DFT results

Compound  Symmetry  Case  Theory  Result
Cs₂AgRhCl₆  Fm3̄m, No. 225  -  M05  strong-absorption edge at α = 10 × 10⁴ cm⁻¹ 4.404 eV; reflectivity R(λ = 589 nm) 11.83 %; refractive index at a wavelength of 589 nm 2.049; k at 589 nm 0.000; refractive index at a wavelength of 193 nm 1.508; k at 193 nm 0.420
In₃Al₃P₄As₂  P3m1, No. 156  -  r2SCANh  calculated E_g (direct) 1.965 eV
Ca₄SbBr₅  C2/m, No. 12  uniaxial strain ε = +3% along [010]  HISS  electron effective mass m* 0.49 m_0
NaAg₂TlSe₂  P3̄m1, No. 164  -  PET-OMat-S (machine-learned potential)  G_H 12.38 GPa; Hill-averaged Young's modulus 32.75 GPa; elastic constant C11 76.48 GPa; elastic constant C12 43.46 GPa; elastic constant C13 19.01 GPa; elastic constant C33 24.54 GPa